Calculated properties

crystal, space group, theory, result
Cu2NiGe, "I4/mmm, no. 139", r2SCAN, plasma frequency 6.97 eV; rms Fermi velocity 7.96 ×10⁵ m/s; resistivity times mean free path 8.37 ×10⁻¹⁶ Ω m²; lowest plasma frequency 5.59 eV; highest plasma frequency 7.57 eV; resistivity times mean free path along best axis 7.37 ×10⁻¹⁶ Ω m²
La2Y3In4, "P21/c, no. 14", r2SCAN, plasma frequency 1.23 eV; rms Fermi velocity 1.72 ×10⁵ m/s; resistivity times mean free path 59.9 ×10⁻¹⁶ Ω m²; lowest plasma frequency 1.01 eV; highest plasma frequency 1.45 eV; resistivity times mean free path along best axis 47.5 ×10⁻¹⁶ Ω m²
Ca4Zn3Ge, "R-3m, no. 166", r2SCAN, plasma frequency 4.67 eV; rms Fermi velocity 5.61 ×10⁵ m/s; resistivity times mean free path 13.3 ×10⁻¹⁶ Ω m²; lowest plasma frequency 4.51 eV; highest plasma frequency 4.75 eV; resistivity times mean free path along best axis 12.9 ×10⁻¹⁶ Ω m²
Hf4Ta2C3As3, "C2/c, no. 15", r2SCAN, plasma frequency 3.41 eV; rms Fermi velocity 5.34 ×10⁵ m/s; resistivity times mean free path 23.0 ×10⁻¹⁶ Ω m²; lowest plasma frequency 2.48 eV; highest plasma frequency 3.80 eV; resistivity times mean free path along best axis 18.4 ×10⁻¹⁶ Ω m²
TiPd9Te2, "P4/mmm, no. 123", r2SCAN, plasma frequency 3.08 eV; rms Fermi velocity 2.97 ×10⁵ m/s; resistivity times mean free path 16.8 ×10⁻¹⁶ Ω m²; lowest plasma frequency 2.41 eV; highest plasma frequency 3.37 eV; resistivity times mean free path along best axis 14.4 ×10⁻¹⁶ Ω m²
Mg2ZrAl, "P4/mmm, no. 123", r2SCAN, plasma frequency 4.36 eV; rms Fermi velocity 5.99 ×10⁵ m/s; resistivity times mean free path 16.6 ×10⁻¹⁶ Ω m²; lowest plasma frequency 3.64 eV; highest plasma frequency 4.68 eV; resistivity times mean free path along best axis 14.5 ×10⁻¹⁶ Ω m²
La4Ir2In5, "P2/m, no. 10", r2SCAN, plasma frequency 3.48 eV; rms Fermi velocity 4.75 ×10⁵ m/s; resistivity times mean free path 20.7 ×10⁻¹⁶ Ω m²; lowest plasma frequency 2.95 eV; highest plasma frequency 4.22 eV; resistivity times mean free path along best axis 14.7 ×10⁻¹⁶ Ω m²
Rb2YOsO6, "Fm-3m, no. 225", r2SCAN, plasma frequency 1.80 eV; rms Fermi velocity 2.20 ×10⁵ m/s; resistivity times mean free path 35.8 ×10⁻¹⁶ Ω m²
BaGa2Sn3, "P6/mmm, no. 191", r2SCAN, plasma frequency 5.96 eV; rms Fermi velocity 9.79 ×10⁵ m/s; resistivity times mean free path 15.2 ×10⁻¹⁶ Ω m²; lowest plasma frequency 4.60 eV; highest plasma frequency 8.00 eV; resistivity times mean free path along best axis 9.71 ×10⁻¹⁶ Ω m²
MgIrZn, "Imma, no. 74", r2SCAN, plasma frequency 4.59 eV; rms Fermi velocity 5.48 ×10⁵ m/s; resistivity times mean free path 14.9 ×10⁻¹⁶ Ω m²; lowest plasma frequency 2.90 eV; highest plasma frequency 5.67 eV; resistivity times mean free path along best axis 10.2 ×10⁻¹⁶ Ω m²
PdAg4Au4, I4/mmm, r2SCAN, plasma frequency 6.65 eV; rms Fermi velocity 10.9 ×10⁵ m/s; resistivity times mean free path 12.7 ×10⁻¹⁶ Ω m²; lowest plasma frequency 6.04 eV; highest plasma frequency 6.94 eV; resistivity times mean free path along best axis 12.0 ×10⁻¹⁶ Ω m²
CaFeRhGe2, "I-4m2, no. 119", r2SCAN, plasma frequency 2.27 eV; rms Fermi velocity 3.10 ×10⁵ m/s; resistivity times mean free path 31.2 ×10⁻¹⁶ Ω m²; lowest plasma frequency 1.94 eV; highest plasma frequency 2.41 eV; resistivity times mean free path along best axis 26.5 ×10⁻¹⁶ Ω m²